Computed values

According to r²SCANh, Cu8HgCd15In7BS32 (P1) has a mean atomic volume of 23 Å^3/atom.
At the r²SCAN+rVV10 level, MgRh3B (Pm-3m) shows a mean atomic volume of 13 Å^3/atom.
At the r²SCAN level, Ru2Al2Ge (I4/mmm) shows a formation energy of -0.5 eV/atom.
At the r²SCAN level, alpha-La2W2O9 shows an elongation of the Wulff shape of 1.07, a flatness of the minimum-surface-energy crystal shape of 1.22, an area fraction of the dominant facet family in the Wulff shape of 19 %, a mean surface energy of the equilibrium morphology of 0.68 J m⁻², a formation energy of a 5 nm nanoparticle of -2.957 eV/atom and an equilibrium morphology sphericity of 0.91.
At the r²SCAN level, Ta2N3 (P-4m2) shows a mean atomic volume of 10 Å^3/atom.
According to r²SCAN, TiMnFe2Ni4Sb4 (P-42m) has a mean atomic volume of 17 Å^3/atom.
At the HSE level, SrBi6O4(PO4)4 (P-1) shows a calculated direct band gap of 5.01 eV and a calculated band gap in the presence of spin-orbit coupling of 4.39 eV.
At the r²SCAN+rVV10 level, Ag4Hf3S8 (P4332) shows a formation energy of -1.1 eV/atom.